Simulation summary

Calculations on BaO₄Sm₂ (space group Pnma) (temperature: 300) with Boltzmann equation in r2SCAN yield a mean lattice thermal conductivity in r2SCAN at 300 K of 3.91 W/(m K), a lattice thermal conductivity in its worst direction at 300 K by the Boltzmann equation in r2SCAN of 2.51 W/(m K), a ratio of the best direction's lattice thermal conductivity to the worst's at 300 K by the Boltzmann equation in r2SCAN of 2.46, a mean width of the phonons, as a share of their frequency, in r2SCAN at 300 K of 2.9 % and a share of the lattice thermal conductivity that is tunnelling between modes at 300 K by the Boltzmann equation in r2SCAN of 11 %. Calculations on 2H-CuScO2 (space group P63/mmc) (temperature: 300) with Boltzmann equation in r2SCAN yield a mean lattice thermal conductivity in r2SCAN at 300 K of 23.0 W/(m K), a lattice thermal conductivity in its worst direction at 300 K by the Boltzmann equation in r2SCAN of 20.23 W/(m K), a ratio of the best direction's lattice thermal conductivity to the worst's at 300 K by the Boltzmann equation in r2SCAN of 1.42, a mean width of the phonons, as a share of their frequency, at 300 K by the Boltzmann equation in r2SCAN of 1.7 % and a share of the lattice thermal conductivity that is tunnelling between modes at 300 K by the Boltzmann equation in r2SCAN of 1 %. With Boltzmann equation in r2SCAN, we obtain for ordered Zr₀.₅Ti₀.₅O₂ (space group Pca2₁) (temperature: 300) a mean lattice thermal conductivity in r2SCAN at 300 K of 3.49 W/(m K), a lattice thermal conductivity in its worst direction at 300 K by the Boltzmann equation in r2SCAN of 2.54 W/(m K), a ratio of the best direction's lattice thermal conductivity to the worst's at 300 K by the Boltzmann equation in r2SCAN of 1.58, a mean width of the phonons, as a share of their frequency, in r2SCAN at 300 K of 2.6 % and a share of the lattice thermal conductivity that is tunnelling between modes at 300 K by the Boltzmann equation in r2SCAN of 21 %. With Boltzmann equation in r2SCAN, we obtain for Mg₄S₅Yb (space group R-3m) (temperature: 300) a mean lattice thermal conductivity in r2SCAN at 300 K of 4.4 W/(m K). Calculations on BaLa₂O₅Zn (space group I4/mcm) (temperature: 300) with Boltzmann equation in r2SCAN yield a mean lattice thermal conductivity in r2SCAN at 300 K of 2.55 W/(m K), a lattice thermal conductivity in its worst direction at 300 K by the Boltzmann equation in r2SCAN of 2.42 W/(m K), a ratio of the best direction's lattice thermal conductivity to the worst's at 300 K by the Boltzmann equation in r2SCAN of 1.16, a mean width of the phonons, as a share of their frequency, at 300 K by the Boltzmann equation in r2SCAN of 3.5 % and a share of the lattice thermal conductivity that is tunnelling between modes at 300 K by the Boltzmann equation in r2SCAN of 18 %. Calculations on BaHf(BO3)2 (space group R-3) (temperature: 300) with Boltzmann equation in r2SCAN yield a mean lattice thermal conductivity in r2SCAN at 300 K of 2.15 W/(m K). With Boltzmann equation in r2SCAN, we obtain for AlBCu₂S₄ (space group I-4) (temperature: 300) a mean lattice thermal conductivity in r2SCAN at 300 K of 7.3 W/(m K), a lattice thermal conductivity in its worst direction at 300 K by the Boltzmann equation in r2SCAN of 6.75 W/(m K), a ratio of the best direction's lattice thermal conductivity to the worst's at 300 K by the Boltzmann equation in r2SCAN of 1.23, a mean width of the phonons, as a share of their frequency, at 300 K by the Boltzmann equation in r2SCAN of 2.0 % and a share of the lattice thermal conductivity that is tunnelling between modes at 300 K by the Boltzmann equation in r2SCAN of 2 %. Calculations on Ac₂MgO₆Sn (space group P2₁/c) (temperature: 300) with Boltzmann equation in r2SCAN yield a mean lattice thermal conductivity in r2SCAN at 300 K of 3.58 W/(m K). With Boltzmann equation in r2SCAN, we obtain for BiIO₂Sr (space group Cmcm) (temperature: 300) a mean lattice thermal conductivity in r2SCAN at 300 K of 3.23 W/(m K), a lattice thermal conductivity in its worst direction at 300 K by the Boltzmann equation in r2SCAN of 1.06 W/(m K), a ratio of the best direction's lattice thermal conductivity to the worst's at 300 K by the Boltzmann equation in r2SCAN of 4.85, a mean width of the phonons, as a share of their frequency, at 300 K by the Boltzmann equation in r2SCAN of 2.2 % and a share of the lattice thermal conductivity that is tunnelling between modes at 300 K by the Boltzmann equation in r2SCAN of 4 %. Calculations on K2Mg(CO3)2 (space group R-3m) (temperature: 300) with Boltzmann equation in r2SCAN yield a mean lattice thermal conductivity in r2SCAN at 300 K of 2.62 W/(m K), a lattice thermal conductivity in its worst direction at 300 K by the Boltzmann equation in r2SCAN of 1.68 W/(m K), a ratio of the best direction's lattice thermal conductivity to the worst's at 300 K by the Boltzmann equation in r2SCAN of 1.83, a mean width of the phonons, as a share of their frequency, at 300 K by the Boltzmann equation in r2SCAN of 3.8 % and a share of the lattice thermal conductivity that is tunnelling between modes at 300 K by the Boltzmann equation in r2SCAN of 15 %. With Boltzmann equation in r2SCAN, we obtain for chalcopyrite CuGaSe₂ (space group I-42d) (temperature: 300) a mean lattice thermal conductivity in r2SCAN at 300 K of 8.3 W/(m K), a lattice thermal conductivity in its worst direction at 300 K by the Boltzmann equation in r2SCAN of 8.13 W/(m K), a ratio of the best direction's lattice thermal conductivity to the worst's at 300 K by the Boltzmann equation in r2SCAN of 1.07, a mean width of the phonons, as a share of their frequency, at 300 K by the Boltzmann equation in r2SCAN of 1.7 % and a share of the lattice thermal conductivity that is tunnelling between modes at 300 K by the Boltzmann equation in r2SCAN of 2 %. Calculations on BiCsO₃Sr (space group P-3m1) (temperature: 300) with Boltzmann equation in r2SCAN yield a mean lattice thermal conductivity in r2SCAN at 300 K of 2.29 W/(m K), a lattice thermal conductivity in its worst direction at 300 K by the Boltzmann equation in r2SCAN of 2.08 W/(m K), a ratio of the best direction's lattice thermal conductivity to the worst's at 300 K by the Boltzmann equation in r2SCAN of 1.31, a mean width of the phonons, as a share of their frequency, at 300 K by the Boltzmann equation in r2SCAN of 3.9 % and a share of the lattice thermal conductivity that is tunnelling between modes at 300 K by the Boltzmann equation in r2SCAN of 11 %.